First-principles data

Task: estimate the r2SCAN meta-GGA result for the Ni-Pt-Ga compound Ni3PtGa2 in Cmmm.
Answer: nearest-neighbour Ni–Ga distance 2.52 Å, Ni–Ni nearest-neighbor distance 2.53 Å and nearest-neighbour Ni–Pt distance 2.58 Å

Q: What does r2SCAN meta-GGA give for 6H-Ba3DyRu2O9?
A: The nearest-neighbour Ru–O distance is 1.93 Å, the nearest-neighbour Dy–O distance is 2.21 Å and the nearest-neighbour Ba–O distance is 2.85 Å.

Task: estimate the r2SCAN meta-GGA result for Ca2Pt4Sn3Sb in P-4m2.
Answer: nearest-neighbour Pt–Sn distance 2.61 Å, nearest-neighbour Pt–Sb distance 2.68 Å and nearest-neighbour Ca–Pt distance 3.41 Å

Task: estimate the r2SCAN+rVV10 result for Cs3I2Cl in P-3m1.
Answer: nearest-neighbour Cs–Cl distance 3.51 Å and nearest-neighbour Cs–I distance 3.81 Å

Task: estimate the r2SCAN+rVV10 result for HoO(NO3) in Pcca.
Answer: nearest-neighbour N–O distance 1.19 Å and nearest-neighbour Ho–O distance 2.18 Å

Task: estimate the r2SCAN+rVV10 result for Fr2NpCl6 in P-3m1.
Answer: nearest-neighbour Np–Cl distance 2.61 Å and nearest-neighbour Fr–Cl distance 3.68 Å

Q: What does r2SCAN+rVV10 give for CsPuVS4 in P21/m?
A: The nearest-neighbour V–S distance is 2.18 Å, the nearest-neighbour Pu–S distance is 2.77 Å and the nearest-neighbour Cs–S distance is 3.42 Å.

Task: estimate the r2SCAN+rVV10 result for Cs3TlCe2Se6 in C2/m.
Answer: nearest-neighbour Ce–Se distance 2.87 Å, nearest-neighbour Tl–Se distance 3.20 Å and nearest-neighbour Cs–Se distance 3.44 Å